Simulation summary

## BaTaO$_2$N (space group Cmcm)
r²SCAN+rVV10 results
density: 8.20 g/cm³
energy above competing phases: 111 meV/atom
cohesive energy: 6.84 eV/atom

## Lu7Zr8N16 (space group R-3m)
r2SCAN meta-GGA results
formation energy: -1.96 eV per atom

## CuHgZn$_{14}$ (space group P$\bar{6}$m2)
r²SCAN+rVV10 results
shear modulus: 36 GPa
Young's modulus: 96 GPa

## CsNa2VS4 (space group I-42m)
r2SCAN meta-GGA results
shear modulus: 9 GPa
Young's modulus: 24 GPa

## Na$_7$CuCl$_8$ (space group Fm$\bar{3}$m)
r²SCAN+rVV10 results
net magnetic moment: 0.00 μB per atom

## KScGeO$_4$ (space group Pnma), without spin polarization
r²SCAN+rVV10 results
density: 3.85 g/cm³
cohesive energy: 5.53 eV/atom

## Tm$_2$ZrNi$_2$ (space group C2/m)
r2SCAN meta-GGA results
density: 8.98 g/cm³
energy above competing phases: 26 meV/atom
states at Fermi level: 0.78 per eV per atom

## TiCuAg$_2$ (space group P4/nmm)
r2SCAN meta-GGA results
formation energy: -0.04 eV per atom

## Co4AlB4 (space group Immm), (001) surface
RPBE results
adsorption energy of H by RPBE: -0.15 eV
adsorption energy of S by RPBE: -1.89 eV
adsorption energy of H less that of S by RPBE: 1.74 eV

## La$_3$Al (space group I4/mmm), (101)-oriented surface
DFT (PBEsol) results
surface energy: 1.05 J/m²

## Ba$_3$Hf$_3$O$_6$(BO$_3$)$_2$ (space group P$\bar{6}$2m)
r2SCAN meta-GGA results
electronic permittivity by r2SCAN: 3.65

## Co$_2$Pd$_2$Pt (space group I4/mmm)
r2SCAN meta-GGA results
energy above competing phases: 14 meV/atom
states at Fermi level: 0.68 per eV per atom